SnAs, thin (110)-oriented layer, roughly 12 angstroms thick by DFT (PBEsol) → lattice constant a 4.042 Å, lattice constant b 5.716 Å, mean distance to the nearest neighbour 2.746 Å, height between the outermost atoms 10.06 Å
tetragonal Ga2SiTe (I-42d) by MS-PBEl → hole mass (harmonic mean over directions) 0.154 m_e
pyrite-type RuO2, O-site Se, 1 out of 32 by DFT (PBEsol) → substitution energy 3.90 eV
LaPdGa (P31m), Zn substituting for Ga, 1 in 9 by r2SCAN+SOC (remark: doubtful: it includes the strain energy of another functional's geometry) → substitution energy 0.53 eV
NaCl-type TmS by DFT (PBEsol) → energy of formation -2.26 eV/atom
monoclinic Sr6Cd4GeP7 (Cm), distant dopant pair by optPBE-vdW (remark: doubtful: it includes the strain energy of another functional's geometry) → interaction energy of the pair (negative for attraction) 0.471 eV
Y5Ag (P4/mmm) by HSEsol → volume 29.6 Å³/atom
monoclinic ordered Ga0.75Al0.25BN2 (Pm), N-site C (site 2 of 8), dopant: C, 6.25% by PBEsol+D3(BJ) → theoretical gap between filled and empty levels 0.000 eV
Sc4GeAsTe2 (P2/m), neutral Ge-on-Sc antisite (next to 1 As, 2 Ge and 3 Te), 32-atom cell, from the pure elements by DFT (PBEsol) → defect formation energy 2.57 eV
BaFeTeO6 (P312), neutral O vacancy, 27-atom cell by r2SCANh → theoretical widest gap near the Fermi level 1.946 eV, theoretical gap between filled and empty levels 1.946 eV, net spin moment of the cell 14 μB, largest spin moment on one atom 4.094 μB
ZrW4Mo5 (P4/mmm), (101) surface, 12.4 Å film by MACE-MPA-0 (machine-learned potential) → surface energy 3.30 J/m2
Y4CS3 (I4/mmm), Se substituting for S (site 1 of 2), 1 in 12 by r2SCAN-L (remark: doubtful: it includes the strain energy of another functional's geometry) → substitution energy 0.70 eV
Pd5InGe (P4/mmm), Au substituting for Pd (12-fold site), 1 in 20 by DFT-LDA → density of states within about 0.4 eV of the Fermi level 0.328 states/eV per atom
Au2InSn3 (P-6m2), Hg substituting for Au (next to 1 Au, 1 In and 6 Sn), 1 in 12 by AM05 (remark: doubtful: it includes the strain energy of another functional's geometry) → substitution energy 0.58 eV
orthorhombic ordered Cs0.5Li0.5CuBr2 (I222) by DFT (PBEsol) → transverse speed of sound in a polycrystal 1.009 km/s, elastic Debye temperature 107.3 K
tetragonal Mg2Pd (I4/mcm), (101) face, 10.5 Å thick by r2SCAN+SOC → work function 3.84 eV